First-principles data

Hf8C4N3 (C2/m) was studied in r²SCAN, where its colour CIELAB (L*) equals 74, its colour CIELAB (a*) equals -2, its colour CIELAB (b*) equals 10 and its colour CIELAB (C*) equals 11. Within r²SCAN, Zr3Pd4Cu2 (C2/m) is found to have an elastic constant (C11) of 214 GPa, an elastic constant (C12) of 139 GPa, an elastic constant (C13) of 104 GPa, an elastic constant (C22) of 188 GPa, an elastic constant (C23) of 138 GPa and an elastic constant (C33) of 215 GPa. MgCoSnF6 (P312) was studied in r2SCAN+U, where its electrons per atom (filled shells, Co 3d) equals 7.1, its band centre from the valence band top (filled shells, Co 3d) equals -2.59 eV, its electrons per atom (filled shells, Sn 5s) equals 1.9, its band centre from the valence band top (filled shells, Sn 5s) equals -3.26 eV, its electrons per atom (filled shells, Sn 5p) equals 0.6 and its band centre from the valence band top (filled shells, Sn 5p) equals -5.00 eV. C12H14Br2CuN2 (P2_1/c) was studied in r2SCAN+rVV10 shifted to the HSE06 gap, where its refractive index at long wavelengths equals 1.79, its electronic permittivity equals 3.19, its refractive index at 589 nm equals 1.83, its birefringence at long wavelengths equals 0.180, its birefringence at 589 nm equals 0.182 and its Abbe number equals 21. Within r²SCAN, LaScPd2 (R-3m) is found to have a states at the Fermi level of 0.76 per eV per atom. Within r²SCAN, TlPbIrO4 (Imma) is found to have an electrons per atom (filled shells, Pb 6p) of 0.9, a band centre from the Fermi level (filled shells, Pb 6p) of -4.49 eV, an electrons per atom (filled shells, Ir 5d) of 6.7, a band centre from the Fermi level (filled shells, Ir 5d) of -3.41 eV, an electrons per atom (filled shells, O 2p) of 4.8 and a band centre from the Fermi level (filled shells, O 2p) of -4.21 eV. PdAu5Bi4 (I4) was studied in r²SCAN, where its elastic constant (C16) equals 13.4 GPa. Mg17CuZn11 (Cm) was studied in r²SCAN, where its states at the Fermi level per eV per atom of its element (Cu 3d) equals 0.061 and its states at the Fermi level per eV per atom of its element (Zn 3d) equals 0.006. Hf3Rh2Zn3 (P-62m) was studied in r²SCAN, where its resistivity times mean free path along worst axis equals 21.7 ×10⁻¹⁶ Ω m². Sc3Pt4Al7 (C2/m) was studied in r²SCAN, where its bulk modulus equals 131 GPa. MgNiF6 (R-3m) was studied in r2SCAN+U+rVV10, where its nearest neighbours (Ni–F) equals 1.78 Å and its nearest neighbours (Mg–F) equals 2.04 Å. Within HSE, RbCrCl3 (P-1) is found to have a sizes of the largest moments within atomic spheres (Cr) of 3.42 μB.